Calculated properties

When an unsupported (100) thin film of β-phase (C2/m) Ga2O3 with a thickness of 6 cation layers (indexed on a 12.2 × 3.0 × 5.8 Å cell, 2×1 cell, bare, doped with 2 Zn for Ga and 1 O vacancy per 35 Å² cell, dopants in the middle layers) is calculated with PBEsol on r2SCAN+rVV10 geometries (remark: not checked against measurements), the solution energy (taking up wurtzite ZnO and giving off β-Ga2O3) is 0.796 eV per Zn and the absolute value of the change in the vacuum potential jump on dopant incorporation is 0.11 eV.
When a Pca2_1 ZrO2 (100) slab in vacuum (6 cation layers) (polar axis c, 1×2 cell, bare, doped with 1 Zn for Zr and 1 O vacancy per 51 Å² cell, dopants in the middle layers) is calculated with r2SCAN on r2SCAN+rVV10 geometries (remark: not checked against measurements; the doped film is only metastable; includes a rearrangement of a face), the Zn solution energy with wurtzite ZnO as source and monoclinic ZrO2 as sink is 1.669 eV per Zn and the absolute value of the change in the vacuum potential jump on dopant incorporation is 0.17 eV.